Simulation summary

DFT-HSE06 predicts that Mg2SiGeSe6 (space group R3) (remark: doubtful) has a m$_{e}$* of 0.36 m_0.